DFT results

r2SCAN on HSE06 geometries predicts that Sc on Al's site next to Zr on Al's site in wurtzite AlN (P63mc) (charge -1, spin 1, about Cs symmetry, nucleus: Al with 4 N at 1.80 to 1.91 Å, 3.2 Å from the atom with the most spin, mean of 2 alike) has a ²⁷Al nuclear quadrupole coupling constant (NQCC) of -4.36 MHz and an atomic spin population (Voronoi partitioning) of 0.012 electrons.

optB88-vdW//rev-vdW-DF2 predicts that SiH2Cl adsorbed on Co/Si-terminated CoSi(100) precovered with 1.9 (Cp) per nm² (1.56 nm² cell) (remark: the same calculation in rev-vdW-DF2 missed its lab check on clean surfaces) has a ΔE_f (vs. SiH4(g), HCl(g), H2(g)) of -2.19 eV.